Computed values

TaW4SiB2 (I4/mcm) by r²SCAN => net magnetic moment 0.00 μB per atom